| compound | symmetry | system | theory | remark | result |
|---|---|---|---|---|---|
| N dangling bond (backed by two Si) with added H near the interface of SiO2 on Si3N4 (model 2) | - | 1.6 Å into the amorphous Si3N4 from interface 2 | r2SCAN meta-GGA | one site in one model; this method missed its lab check | N-H bond length (charge state 0) 1.014 Å; harmonic N-H stretch wavenumber (charge state 0) 3532 cm-1; anharmonic N-H stretch wavenumber (charge state 0) 3389 cm-1; harmonic N-D stretch wavenumber (charge state 0) 2581 cm-1; anharmonic N-D stretch wavenumber (charge state 0) 2504 cm-1 |
| cubic yttrium sesquioxide | Ia-3 | Zr–Ge complex (Zr_{Y}–Ge_{Y}), in its lowest form at each charge | DD-r2SCAN | not checked against measurements | transition level above valence band (-1/-2) 5.95 eV; pressure coefficient of the transition level's height above the valence band (-1/-2) 24 meV/GPa; pressure coefficient of the transition level's depth below the conduction band (-1/-2) 5 meV/GPa |
| Mo_Zn-doped Zn2SnO4 (P4122) at 6.25% site fraction, 1.5×10²¹ Mo/cm³ | - | periodic array of neutral dopants, site beside 6 O, at the undoped r2SCAN lattice, no spin-orbit coupling | TASK on r2SCAN geometries | not checked against measurements | Fermi level above the conduction band edge 1.249 eV |
| bare GaSb(110) | - | etch step *GaBr + HBr(g) → *GaBr-Br + H (on 1 Sb), where Br is shared with Ga (HBr splitting its H-Br bond; once the site has reacted with 1 HBr), 1.58 nm² cell | r2SCAN+rVV10 | - | change in the cell's outward dipole (with the products adsorbed, from the surface before the step) -0.05 e Å |
| monoclinic zirconium(IV) oxide | - | Si–N complex (Si_{Zr}–N_{O}), charge 0, spin 1/2, on the O site with 4 Zr at a mean 2.21 Å, about C1 symmetry, nucleus: O with 3 Zr at 2.04 to 2.12 Å, 2.64 Å from the atom with the most spin | HSE06 hybrid DFT | this charge is never the stable one | isotropic ¹⁷O hyperfine coupling a -3.04 MHz; axial ¹⁷O hyperfine coupling b (A∥ = a + 2b) -1.86 MHz; quadrupole coupling eQVzz/h of ¹⁷O -1.16 MHz; field-gradient asymmetry η 0.61; net spin on the atom (in its Voronoi cell) 0.009 electrons; net p spin on the atom (in its PAW sphere) 0.008 electrons |
| amorphous In-Zn mixed oxide with a molar In-to-Zn ratio of 1:1 | - | O atom (bonded to 2 In and 2 Zn; 3.74 Å from the defect) at interstitial H (charge +1; as a hydroxyl; nearest metals Zn at 2.5 Å, Zn at 2.5 Å, Zn at 2.5 Å, In at 2.7 Å and In at 2.8 Å) | r2SCAN meta-GGA | such values missed their lab check; a learned potential made the glass; includes a lasting rearrangement of the glass; the sign means little, as η is near 1 | quadrupole coupling C_Q of ¹⁷O 2.99 MHz; field-gradient asymmetry η 0.96 |
| plasma-free ALD of Mo on Mo(111) from Mo(η6-C6H5C2H5)2 with sequential O3 and H2 pulses | - | doses: 10 Pa for 2 s then 100 Pa for 10 s then 100 Pa for 10 s, with 5 s purges, PhEt: ethylbenzene | a mean-field microkinetic model on optB88-vdW//rev-vdW-DF2 (worse than guessing on published processes) | this model missed its lab check; the precursor already loosens a ligand as it lands; the model has no sink for the precursor's carbon, so any that stays limits growth; saturation is unsure, as dense layers rebuild the surface; no growth of Mo, with solid MoO2 favoured; that may be false, as this functional puts deposition too far uphill | net Mo growth per cycle (100 °C) 0.00 atoms/nm² |
| MgZnO2 | Pmc21 | Ce dopant on a Zn site (Ce_{Zn}), an ordered alloy | DD-RSH-CAM | not checked against measurements | emission width at 300 K (hole capture at charge +1) 0.78 eV |
| Zn2SnO4 (P4122) with Ta/(Ta+Sn) = 6.25% (7.7×10²⁰ cm⁻³) | - | periodic array of neutral dopants, at the undoped r2SCAN lattice, no spin-orbit coupling | LAK on r2SCAN geometries | not checked against measurements | dopant scattering potential for electrons (rms matrix element times cell volume, between states 0.63 Å⁻¹ apart and 1.11 eV from the band edge) 32 eV Å³ |
| zircon (ZrSiO4) | - | Y–La complex (Y_{Zr}–La_{Zr}), in its lowest form at each charge | HSE06 hybrid DFT | the supercell may bias an open shell's anisotropy; not checked against measurements | transition level above the valence band top at a hydrostatic volume change of -1.5% (0/-1) 0.451 eV; transition level above the valence band top at a hydrostatic volume change of +1.5% (0/-1) 0.488 eV; transition level above the valence band top at -2% biaxial strain in the (001) plane (0/-1) 0.529 eV; transition level above the valence band top at -1% strain under uniaxial stress along [100] in the most favourable orientation (0/-1) 0.460 eV; transition level above the valence band top at +1% strain under uniaxial stress along [100] in the most favourable orientation (0/-1) 0.454 eV |
| dissociative electron attachment to gas-phase In(SiCl3)Cl2 yielding Cl⁻ and In(SiCl3)Cl | - | - | CCSD(T)//ωB97X-D3(BJ) | not checked against measurements | thermochemical threshold energy at 0 K 0.28 eV |
| (Zn, W)-codoped w-GaN with Zn on 12.5% and W on 4.17% of cation sites | - | stress-free, one quasi-random Ga40Zn6W2N48 cell | GGA-PBEsol | the same calculation in HSE06 missed its lab check | calculated band gap (counting any defect levels) 0.95 eV |
| F-decorated O vacancy near the Al2O3 interface on the Ga-terminated GaAs(001) surface | - | 0.1 Å into the amorphous Al2O3 from interface 1, the upper cation-terminated (001) face of GaAs against Al2O3 | r2SCAN meta-GGA | one site in one model; includes a wider rearrangement of the stack; a lower structure may be missing; not checked against measurements | binding energy (positive if bound) relative to a free F atom (Fermi level at the VBM of GaAs) 4.24 eV; binding energy (positive if bound) relative to a free F atom (Fermi level at mid-gap of GaAs) 4.66 eV; binding energy (positive if bound) relative to a free F atom (Fermi level at the CBM of GaAs) 5.09 eV |
| zirconium trialuminide | Pm-3m | vacancy–C complex (V_{Al}–C_{i}) | GGA-PBEsol | not checked against measurements | formation energy relative to that of C's most stable site (extreme Al-rich limit, where a native defect costs no energy) 0.86 eV; formation energy relative to that of C's most stable site (extreme Zr-rich limit, where a native defect costs no energy) 0.41 eV; formation energy relative to that of C's most stable site (chemical potentials midway between their two extremes) 0.64 eV |
| α-gallium mononitride | - | Be–Mg complex (Be_{i}–Mg_{Ga}), charge +1, Cs symmetry, local vibrational mode: the 3rd highest of 8, mostly of atoms other than the defect's Be, in a phonon gap | HSE06 at r2SCAN's lattice | its lab check passed, but had no case like this | harmonic wavenumber 506 cm-1 |
| 3C-gallium monophosphide | - | Au dopant on a Ga site (Au_{Ga}), with the pure elements as reservoirs | rev-vdW-DF2 with HSE06 band edges | not checked against measurements | formation energy with Fermi level in mid gap 1.92 eV; most stable charge with Fermi level in mid gap -1 e |
| amorphous Ga-Zn mixed oxide with a molar Ga-to-Zn ratio of 1:2 | - | O atom (bonded to 1 Ga and 3 Zn; 2.75 Å from the defect) at an O vacancy holding one H (charge -1; as H on metal; the missing O was bonded to 4 Zn; nearest metals Zn at 1.8 Å, Zn at 1.8 Å, Zn at 2.0 Å, Zn at 2.2 Å and Ga at 3.1 Å) | r2SCAN meta-GGA | such values missed their lab check; a learned potential made the glass; it may ionize in a larger cell; metals trap two of the electrons, and in HSE06 such forms are almost never as stable as charge +1 | quadrupole coupling C_Q of ¹⁷O -2.95 MHz; field-gradient asymmetry η 0.49 |
| AsGaIn≡As• near Al2O3 on As-terminated In0.5Ga0.5As(001) | - | 1.4 Å into the In0.5Ga0.5As from interface 2, the lower As-terminated (001) face of In0.5Ga0.5As against Al2O3, total charge 0, reaction: As-H + H2O → As-OH + H2 | r2SCAN meta-GGA | one path at one site in one model; an end point may not be fully relaxed; may include a change elsewhere in the stack; the path dips below its start; not checked against measurements | energy of the initial state relative to the neutral passivated site alone and H2O in the gas -0.74 eV |
| hydroxylated α-cristobalite SiO2(101) (4.9 OH/nm², single silanols) | - | etch step (*O)SiF3 + HCl(g) + NH3(g) → *OH + NH3(g) + SiClF3(g) (HCl breaking the last Si-O back bond, with NH3 as the proton's relay; once the site has reacted with 2 HF), 1.63 nm² cell | rev-vdW-DF2//r2SCAN+rVV10 | not checked against measurements; a better way to the gas may need less | desorption energy of both gaseous products 1.08 eV |
| amorphous 1:1:2 indium-gallium-zinc oxide | - | O atom (bonded to 2 Ga and 1 Zn; 3.11 Å from the defect) at an O vacancy with one H 3.7 Å away (charge -1; as H on metal; the missing O was bonded to 2 Ga and 1 Zn; the metals nearest to the vacant site are Zn at 1.4 Å, In at 1.9 Å, Zn at 2.3 Å, Ga at 3.0 Å and Zn at 3.3 Å) | HSE06 on r2SCAN geometries | such values missed their lab check; a learned potential made the glass; metals trap two of the electrons, and in HSE06 such forms are almost never as stable as charge +1 | quadrupole coupling C_Q of ¹⁷O 5.89 MHz |
| SiO2 on 4H-SiC(11-20) | - | C atom (bonded to 4 Si at 1.85 to 1.94 Å; 2.9 Å from the defect's centre; 0.7 Å into the 4H-SiC from the interface) at an O vacancy (charge 0; 2.2 Å into the amorphous SiO2 from the interface) in a stack | HSE06 hybrid DFT | one small model of the interface | intrinsic-atomic-orbital (IAO) charge of C (ground state) -1.12 e |
| surface step MoOCl4* + SiCl3* → MoOCl3* + SiCl4* at MoSi2(110) in its tetragonal phase with mixed Mo/Si termination | - | - | optB88-vdW//rev-vdW-DF2 | the same calculation in rev-vdW-DF2 missed its lab check | activation barrier from the separately adsorbed reactants 0.57 eV |
| single W adatom on Cu(111) with Ag in a quarter of its top layer | - | - | transition-state theory on PBEsol with r2SCAN+rVV10's prefactor | not checked against measurements; the added element's arrangement is assumed; the prefactor is assumed, and may be tenfold off | rate per path of exchange with a surface atom (25 °C) 0.14 s⁻¹; rate per path of exchange with a surface atom (100 °C) 62 s⁻¹; rate per path of exchange with a surface atom (250 °C) 63000 s⁻¹; rate per path of exchange with a surface atom (400 °C) 2.9e+06 s⁻¹ |
| otherwise chlorine-terminated Si(001)-2×1 surface | - | reaction P(SiH3)3(g) → P(SiH3)2* + SiH3* (dissociative adsorption) at the two atoms of one dimer (bare Si and bare Si), 2.36 nm² cell | HSE06-D3(BJ)//r2SCAN+rVV10 | its k-points omit Γ, so the gap may be too wide | calculated gap of the thin slab with its surface states (before the step) 1.56 eV; highest occupied level of the slab (before the step, relative to vacuum) -6.31 eV; lowest unoccupied level of the slab (before the step, relative to vacuum) -4.75 eV; calculated gap of the thin slab with its surface states (at the transition state) 1.72 eV; calculated gap of the thin slab with its surface states (with the products adsorbed) 2.27 eV |